DFT results

Cu3SbSe4 in I-42m, As substituting for Sb, 1 in 4; r2SCAN; density of states within about 0.4 eV of the Fermi level: 0.343 states/eV per atom
C$_8$MoSi$_7$ in I$\bar{4}$m2, Sb incorporated on the Si sublattice (Sb$_{Si}$) (site 1 of 2), 1 of 14 replaced; r²SCAN+D3(BJ)-ATM; density of states within about 0.4 eV of the Fermi level: 0.167 states/eV per atom; spin polarisation near the Fermi level: -3.37 %; net spin moment of the cell: 4.099 μB; largest spin moment on one atom: 1.112 μB
B$_2$Hf$_3$Ir$_5$ in P4/mbm, Pd incorporated on the Ir sublattice (Pd$_{Ir}$) (12-fold site), 10% Pd doping; AM05; density of states within about 0.4 eV of the Fermi level: 0.391 states/eV per atom
SiTe in P-3m1; LDA (remark: doubtful); density of states within about 0.4 eV of the Fermi level: 0.177 states/eV per atom